Computed values

oxygen vacancy occupied by one hydrogen atom in amorphous InGaZnO4 (quench rate 270 K/ps); DD-PBE0 (remark: a learned potential made the glass; not checked against measurements; in r2SCAN it would probably ionise first at some sites); standard deviation over sites of the lowest single-hop barrier (charge +1, from H on metal to a hydroxyl): 0.28 eV; standard deviation over sites of the lowest single-hop barrier (charge +1, H moves among the metals): 0.57 eV
interstitial H in amorphous In-Ga-Zn-O with an In:Ga:Zn atomic ratio of 3:1:2; HSE06 (relaxed in HSE06) (remark: a learned potential made the glass; not checked against measurements; in r2SCAN it would probably ionise first at some sites); standard deviation over sites of the lowest single-hop barrier (charge -1, H moves among the metals): 0.40 eV
H_O (one H on an O site) in amorphous In-Ga-Zn oxide with In:Ga:Zn = 1:4:1; r²SCAN (remark: a learned potential made the glass; not checked against measurements); standard deviation over sites of the lowest single-hop barrier (charge +1, from H on metal to a hydroxyl): 0.15 eV; standard deviation over sites of the lowest single-hop barrier (charge +1, H moves among the metals): 0.73 eV
oxygen vacancy in amorphous In–Ga–O (In:Ga = 1:1); DD-PBE0 (remark: a learned potential made the glass; not checked against measurements; in r2SCAN it would probably ionise first at most sites; a larger cell would probably lower r2SCAN's barrier at most sites); standard deviation over sites of the lowest single-hop barrier (charge 0, the vacancy moves): 0.63 eV
oxygen vacancy in amorphous In–Zn–O (In:Zn = 1:3); HSE (remark: a learned potential made the glass; not checked against measurements); standard deviation over sites of the lowest single-hop barrier (charge +2, the vacancy moves): 0.38 eV
an O vacancy in amorphous In-Zn oxide (In:Zn = 2:1); HISS (remark: a learned potential made the glass; not checked against measurements); standard deviation over sites of the lowest single-hop barrier (charge +2, the vacancy moves): 0.36 eV
oxygen vacancy in amorphous In–Ga–O (In:Ga = 2:1); DD-PBE0 (remark: a learned potential made the glass; not checked against measurements); standard deviation over sites of the lowest single-hop barrier (charge +2, the vacancy moves): 0.37 eV